Simulation summary

- trigonal Ga3As2Sb in P3m1, keeping the In3As2Sb lattice: DFT-r2SCAN electronic density of states near the Fermi level (within about 0.2 eV) 0.043 states/eV per atom, shear modulus (VRH average) 27.51 GPa, Hill-averaged Young's modulus 55.24 GPa, elastic constant C11 55.99 GPa, elastic constant C12 1.31 GPa, elastic constant C13 -1.96 GPa
- rhombohedral Si2CGe in R3m: DFT-PBEsol electronic density of states near the Fermi level (within about 0.2 eV) 0.136 states/eV per atom
- cubic NbNiSi in F-43m: DFT-r2SCAN electronic density of states near the Fermi level (within about 0.2 eV) 0.884 states/eV per atom, avg. Fermi velocity vF 3.266 10⁵ m/s, shear modulus (VRH average) 78.74 GPa, Hill-averaged Young's modulus 207.4 GPa, elastic constant C11 285.7 GPa, elastic constant C12 141.0 GPa
- MgCuZn in Imma, +0.8% biaxial strain in the (001) plane: DFT-PBEsol electronic density of states near the Fermi level (within about 0.2 eV) 0.243 states/eV per atom, E(ε) − E(0) 0.870 meV atom⁻¹, average in-plane stress (σxx + σyy)/2 (tensile > 0) 1.296 GPa
- cubic Ga4C in Pm-3m: MS2 electronic density of states near the Fermi level (within about 0.2 eV) 0.439 states/eV per atom, energy per atom referenced to the P-43m structure 149.6 meV atom⁻¹
- orthorhombic PbSnSbH in Amm2: rev-vdW-DF2 electronic density of states near the Fermi level (within about 0.2 eV) 0.401 states/eV per atom, avg. Fermi velocity vF 10.05 10⁵ m/s
- hexagonal TiReGe in P-62m, +2% axial strain along [11-20] at fixed cross-section: DFT-PBE electronic density of states near the Fermi level (within about 0.2 eV) 0.241 states/eV per atom, E(ε) − E(0) 6.204 meV atom⁻¹, stress along the uniaxial loading direction (positive for tension) 6.547 GPa
- orthorhombic PtNiGe2 in Pmn2_1, (001) in-plane biaxial strain of -1%: DFT-PBEsol electronic density of states near the Fermi level (within about 0.2 eV) 0.344 states/eV per atom, E(ε) − E(0) 2.148 meV atom⁻¹, average in-plane stress (σxx + σyy)/2 (tensile > 0) -2.175 GPa
- MnFePtNi in Cmmm: LDA (VWN) electronic density of states near the Fermi level (within about 0.2 eV) 1.594 states/eV per atom, near-EF spin polarization 11.68 %, largest single-site spin moment (m_max) 2.605 μB
- CoAl3 in Pm-3m, -1.5% uniaxial strain along [111]: DFT-r2SCAN electronic density of states near the Fermi level (within about 0.2 eV) 0.325 states/eV per atom, E(ε) − E(0) 1.979 meV atom⁻¹, stress along the uniaxial loading direction (positive for tension) -3.324 GPa
- tetragonal silver monoxide (AgO) in P4_2/mmc: DFT-r2SCAN electronic density of states near the Fermi level (within about 0.2 eV) 0.435 states/eV per atom, avg. Fermi velocity vF 3.577 10⁵ m/s
- HfNbN2 in P-3m1: LAK (remark: doubtful) electronic density of states near the Fermi level (within about 0.2 eV) 0.191 states/eV per atom